DFT results

At the DFT (PBEsol) level, UAs in No. 166 shows a resistivity ρ at 300 K of 22.0 uOhm cm. When UAs (NaCl type, Fm-3m) is measured, the resistivity is 238 μΩ cm (298 K). According to r2SCAN meta-GGA, MgRh₄Ga₃ in No. 166 has a resistivity ρ at 300 K of 4.4 uOhm cm. At the DFT (PBEsol) level, NbMnFe4 in F-43m shows a resistivity ρ at 300 K of 21.0 uOhm cm. At the PBEsol + SOC level, Zr₅CuBi₃ in No. 193 shows a resistivity ρ at 300 K of 51.0 uOhm cm. According to r2SCAN meta-GGA, HfAu₃ in No. 59 has a resistivity ρ at 300 K of 21.0 uOhm cm. According to r2SCAN meta-GGA, CsCl-type YTl in Pm-3m has a resistivity ρ at 300 K of 35.0 uOhm cm. According to PBEsol + SOC, antifluorite Ir₂P has a resistivity ρ at 300 K of 6.1 uOhm cm. At the r2SCAN meta-GGA level, Heusler DyCu₂In shows a resistivity ρ at 300 K of 17.0 uOhm cm. At the PBEsol + SOC level, Hf₂GaC in No. 194 shows a resistivity ρ at 300 K of 18.0 uOhm cm. At the DFT (PBEsol) level, Mn₃AuN in No. 221 shows a resistivity ρ at 300 K of 31.0 uOhm cm. At the DFT (PBEsol) level, cubic Sc₃In shows a resistivity ρ at 300 K of 41.0 uOhm cm. At the PBEsol + SOC level, LaMgPt4 in F-43m shows a resistivity ρ at 300 K of 47.0 uOhm cm. According to DFT (PBEsol), MnFe₂ in No. 12 has a resistivity ρ at 300 K of 85.0 uOhm cm. According to r2SCAN meta-GGA, La4SiSe2S in P2/m has a resistivity ρ at 300 K of 26.0 uOhm cm. According to r2SCAN meta-GGA, CrB-type TaB has a resistivity ρ at 300 K of 9.0 uOhm cm. Experimentally, it has a resistivity of 100 μΩ cm (293 K). At the r2SCAN meta-GGA level, Sc₃Ge₇ in No. 65 shows a resistivity ρ at 300 K of 29.0 uOhm cm. According to DFT (PBEsol), Cr₂TiS₄ in No. 12 has a resistivity ρ at 300 K of 83.0 uOhm cm. At the r2SCAN meta-GGA level, Hf₂GaSb₃ in No. 115 shows a resistivity ρ at 300 K of 29.0 uOhm cm. At the r2SCAN meta-GGA level, TaTe₃ in No. 63 shows a resistivity ρ at 300 K of 60.0 uOhm cm. At the r2SCAN meta-GGA level, Pd5Cu4 in I4/mmm shows a resistivity ρ at 300 K of 5.2 uOhm cm. At the PBEsol + SOC level, ThPtGa in No. 189 shows a resistivity ρ at 300 K of 40.0 uOhm cm. At the r2SCAN meta-GGA level, α-ThSi2-type LaSi2 in I41/amd shows a resistivity ρ at 300 K of 23.0 uOhm cm. Experimentally, it has a resistivity of 273 μΩ cm (tetragonal, ThSi2 type). According to r2SCAN meta-GGA, Co₃Al₉Si in No. 194 has a resistivity ρ at 300 K of 16.0 uOhm cm. According to r2SCAN meta-GGA, MgPtZn₂ in No. 139 has a resistivity ρ at 300 K of 7.8 uOhm cm.